Calculated properties

* H solute at the fcc Rh Σ3 (111)[1-10] STGB (coherent twin), interstitial, 1.33 solute atoms/nm²: r2SCAN (remark: the solute's site lies off the boundary plane) shortest H-Rh contact 1.94 angstrom, Q_Bader of solute H -0.12 e, solute-induced expansion normal to the boundary (relative to the clean boundary) 0.02 angstrom
* RhAl [#221], hydrogen hopping between interstitial positions, at the top of the highest barrier on the 3D diffusion pathway, 3 Rh and 2 Al neighboring H: r2SCAN nearest H–Rh separation 1.66 angstrom, nearest H–Al separation 1.76 angstrom, distance between the H atom and the closest Al site of the perfect lattice 1.57 angstrom, H jump distance 2.11 angstrom